First-principles data

Compound, Space group, Case, Theory, Remark, Result
Mo(110) surface with a 1/2 ML (2×1) oxygen overlayer in threefold sites, -, "Cl atom (bonded to Ta; Cl-Ta 2.30 Å) of intact adsorbed TaCl5, adsorbate coverage of 0.89 per nm²", r²SCAN on r²SCAN+rVV10 geometries, "at best metastable, as a reacted form is lower; a charge-transfer final state, so the main line may lie higher", "net Bader charge of the core-ionized chlorine atom, core-hole charge included 0.04 e; extra electrons in the adsorbate's Bader volumes with the core hole relative to the ground state (overestimate of charge transfer) 0.86"
polar orthorhombic (Pca21) HfO2 with La on 3.12% of the cation sites and Nb on 3.12% of the cation sites, -, "stress-free, one quasi-random Hf30LaNbO64 cell, lowest unconstrained path found for polarization reversal in 32 formula units", HSE06 on r²SCAN+rVV10 geometries, -, computed electronic band gap (at the transition state) 4.64 eV
amorphous InGaZnO_x (In/Ga/Zn molar ratio 4/1/1), -, "In atom (neighbours O at 2.12, 2.15, 2.15 and 2.26 Å; H at 1.79 Å; nearest metal Ga at 3.08 Å; 1.79 Å from the defect) at an O vacancy holding one H (charge +1; as H on metal; the missing O was bonded to 4 In; nearest metals In at 2.0 Å, In at 2.3 Å, In at 2.6 Å, In at 2.6 Å and In at 3.5 Å)", r2SCAN, "not checked against measurements; a learned potential made the glass; without the cell's charged background, about 0.2 eV higher per unit of positive charge; with the core hole its sign may differ", initial-state chemical shift of the In 1s binding energy from its mean in the defect-free film 0.27 eV; initial-state In 1s core-level shift (CLS) from the same atom's binding energy in the pristine structure 0.41 eV
gas-phase reaction PMe2(NEt2) → PMe2 + NEt2, -, -, ωB97M-V//PBE0-D3(BJ), not checked against measurements, "bond dissociation energy at 298 K (as an enthalpy) 290.3 kJ/mol; ΔG (298 K, 1 bar) 233 kJ/mol; ΔG (500 K, 1 bar) 194 kJ/mol; ΔG (700 K, 1 bar) 155 kJ/mol"
wurtzite AlN, P63mc, "As on N's site, charge +3, spin 1/2, about C1 symmetry, nucleus: As with 1 N at 1.97 Å and 4 Al at 2.28 to 2.53 Å, part of the defect and with the most spin", DD-PBE0 on HSE06 geometries, -, ⁷⁵As nuclear quadrupole coupling constant -373 MHz; spin-up minus spin-down electron count in the atom's Voronoi cell 0.509 electrons
single Au adatom at an A step (with a square microfacet) of Al(111), -, -, r²SCAN+rVV10, this method missed its lab check on metal adatoms, "adsorption energy of the adatom attached to the step from the lower terrace, free-atom reference (negative = bound) -4.525 eV"
(112̄0)-oriented 180° domain wall in BN with the wurtzite structure, -, armchair boundary between domains of opposite polarity, PBEsol, not checked against measurements, DW energy 941.9 mJ/m²; domain-wall migration barrier per unit area 947.4 mJ/m²; polarisation change across the domain wall 426.7 μC cm⁻²
"Rh-substituted θ-CuAl₂(001) (Al-terminated, one Al → Rh, site depth 2.3 Å)", -, -, rev-vdW-DF2, this method missed its lab check on pure metals, "substitutional formation energy E_form (Rh supplied by solid rhodium, Al removed to solid aluminum) -0.85 eV; energy change on moving the impurity to this site from an equivalent site 4.7 Å below the surface -0.01 eV"
gaseous In(allyl)Me⁻, -, anion of: (allyl)(methyl)indium, ωB97M-V//ωB97X-D3(BJ), a structure keeps a stray imaginary mode, spin degeneracy of the electronic ground state 1
gas-phase reaction Sn(NEt2)2 → SnH(NEt2) + EtN=CHMe, -, -, transition-state theory on PBE0-D3(BJ), not checked against measurements, log10 of the high-pressure-limit rate constant in s⁻¹ at 200 °C 0.0; log10 of the high-pressure-limit rate constant in s⁻¹ at 300 °C 2.3; log10 of the high-pressure-limit rate constant in s⁻¹ at 400 °C 4.0
surface reaction CH₂CHCH(a) → CHCHCH(a) + H(a) on the Si termination of hexagonal MoSi₂(101̄1), -, -, rev-vdW-DF2, -, "C–H distance in the transition state, breaking bond 1.61 angstrom; magnitude of the imaginary frequency at the transition state in the rigid-slab approximation 603 cm⁻¹; net Bader charge of the adsorbate at the transition state -1.89 e; ZPE correction to E_a,fwd -0.14 eV"
pseudomorphic Rh on Pt(111), -, -, r²SCAN+rVV10, -, pseudomorphic strain of the layer relative to its own face-centred cubic (111) plane (positive when stretched) 3.6 %